First-principles data

Q: What does PBEsol on HSE06 geometries give for Mo on In's site next to interstitial O in bixbyite In2O3 (Ia-3) (charge 0, spin 1/2, on the In site with 6 O at a mean 2.19 Å, about C1 symmetry, nucleus: In with 7 O at 2.14 to 2.30 Å, 3.52 Å from the atom with the most spin) (remark: the isotropic part lacks core polarization)?
A: The isotropic part of the ¹¹⁵In hyperfine interaction is 223 MHz and the b(¹¹⁵In) (A∥ = a + 2b) is 1.33 MHz.

Q: What does DD-PBE0 on HSE06 geometries give for an In-on-P antisite defect in zincblende indium(III) phosphide (charge +1, spin 3/2, about Td symmetry, nucleus: In with 4 In at 2.84 to 2.85 Å, part of the defect and with the most spin) (remark: the isotropic part lacks core polarization)?
A: The isotropic part of the ¹¹⁵In hyperfine interaction is -193 MHz and the b(¹¹⁵In) (A∥ = a + 2b) is 0.00 MHz.